When hexagonal cobalt metal in P6$_{3}$/mmc, no. 194 (strained along the (10$\bar{1}$0) plane normal, no lateral cell relaxation) is calculated with GGA-PBEsol (remark: not checked against measurements; in PBEsol an instability sets in before the peak), the ideal strength with lateral strains fixed at zero (first peak in true stress) is 38.7 GPa, the nominal tensile strain at the stress maximum is 27 % and the ideal-strength-to-longitudinal-modulus ratio (σ$_{ideal}$/M) is 0.093. When cubic ruthenium metal in Fm$\bar{3}$m, no. 225 (strained along the (110) plane normal, no lateral cell relaxation) is calculated with r²SCAN (remark: not checked against measurements; run without spin, though a magnetic state lies lower at the highest stress; in r2SCAN an instability sets in before the peak), the ideal strength with lateral strains fixed at zero (first peak in true stress) is 53.7 GPa, the nominal tensile strain at the stress maximum is 21 % and the ideal-strength-to-longitudinal-modulus ratio (σ$_{ideal}$/M) is 0.085.